r2SCAN+rVV10 run on PbTe3 [P4/mmm] finished: enthalpy of formation = -0.2 eV atom⁻¹
r2SCAN run on (010)-oriented LaYCuSi3 surface [Fmmm], top layer a half-occupied layer of LaY, then CuSi3 finished: electron work function = 2.5 eV
r2SCAN+rVV10 run on (21-30)-oriented wurtzite ZnTe surface, top layer ZnTe, then ZnTe, from the bulk band edges finished: IP = 5.3 eV [measured: ZnTe (cubic): ionisation energy 5.76 eV (298 K, photoelectric threshold)]
HSE06 run on (104)-oriented Be(H2PO2)2 surface [P4_12_12], top layer H, then H4O, from the bulk band edges finished: IP = 7.9 eV
r2SCAN with HSE06 band edges run on β-YF3, Cu in an interstitial position, Δμ at the growth limit of lowest defect ΔH_f (remark: further charges may be stable) finished: ΔH_f (E_F = E_VBM + E_g/2) = 3.27 eV
r2SCAN with HSE06 band edges run on Be2Ge2As3P [C2], Ge vacancy (remark: further charges may be stable) finished: trap level E_t − E_v (1+/0) = 0.17 eV, trap depth E_c − E_t (1+/0) = 1.16 eV
r2SCAN run on NbRuRhCu [Pmmm] finished: magnetic moment = 0.1 μ_B/atom
r2SCAN with HSE06 band edges run on KSi2P3 [C2/c], Si self-interstitial (remark: further charges may be stable) finished: emission linewidth at 300 K for hole capture by the +1 charge state = 0.33 eV
r2SCAN run on (001)-oriented ordered In0.125Al0.875N surface [Cm], top layer InAlN2, then Al2N2, from the bulk band edges finished: IP = 5.5 eV
r2SCAN run on (001)-oriented La3Ni2Ge4 surface [C2/m], top layer Ge, then La finished: surface energy = 1.1 J/m2
HSE06 run on (11-2)-oriented Ba6Te2Se3S surface [C2/m], top layer Ba6Te2Se3S, then Ba6Te2Se3S, from the bulk band edges finished: electron affinity = 2.2 eV
r2SCAN run on ErZnAl [P63/mmc], (10-10) surface, ending in half a plane of Er over ZnAl finished: perpendicular relaxation of the outermost erbium atoms away from the slab's central plane = -0.17 Å